First-principles data

Formula & Theory & Remark & Result \\
\hline
CH$_3$C(O)CCHC(CCH)CH(C)CH$_2$(a) → CH$_2$CH(C)C(CCH)CHC(a) + CH$_3$CO(a) on the ruthenium (10$\bar{1}$5) surface & harmonic transition-state theory on rev-vdW-DF2 & this method missed its lab check on barriers & log10 of the forward rate coefficient in s⁻¹ at 200 °C 6.3; log10 of the forward rate coefficient in s⁻¹ at 300 °C 7.5; log10 of the forward rate coefficient in s⁻¹ at 400 °C 8.3; log10 of the reverse rate coefficient in s⁻¹ per surface site at 300 °C, for unit coverages of the reacting species 7.9 \\
decomposition of surface-bound N(CH$_3$)$_3$ to surface-bound CH$_3$N(CH$_2$)CH$_3$ and hydrogen adatom on Mo(110) & harmonic transition-state theory on r²SCAN+rVV10//rev-vdW-DF2 & the same calculation in rev-vdW-DF2 missed its lab check on barriers & log10 of the forward rate coefficient in s⁻¹ at 200 °C 7.6; log10 of the forward rate coefficient in s⁻¹ at 300 °C 8.4; log10 of the forward rate coefficient in s⁻¹ at 400 °C 9.1; log10 of the reverse rate coefficient in s⁻¹ per surface site at 300 °C, for unit coverages of the reacting species 0.2; log10 of the reaction probability per gas-surface collision at 300 °C 0.0 \\
elementary step Rh(CH$_3$)(CO)$_2$* + H* → Rh(CO)$_2$* + CH$_4$* on Rh(111) & harmonic transition-state theory on RPBE//rev-vdW-DF2 & - & log10(k$_f$/s⁻¹) at 200 °C, per site at unit coverages 7.5; log10(k$_f$/s⁻¹) at 300 °C, per site at unit coverages 8.7; log10(k$_f$/s⁻¹) at 400 °C, per site at unit coverages 9.6; log10 of the reverse rate coefficient in s⁻¹ per surface site at 300 °C, for unit coverages of the reacting species 3.9 \\
surface reaction CHCC(C)CHCHC_ads → CHCCCHCHC_ads + C$_{ads}$ over Ir(211) & harmonic transition-state theory on rev-vdW-DF2 & this method missed its lab check on barriers; a much lower path may exist & log10 of the forward rate coefficient in s⁻¹ at 200 °C -3.3; log10 of the forward rate coefficient in s⁻¹ at 300 °C -0.4; log10 of the forward rate coefficient in s⁻¹ at 400 °C 1.6; log10 of the reverse rate coefficient in s⁻¹ per surface site at 300 °C, for unit coverages of the reacting species -2.2 \\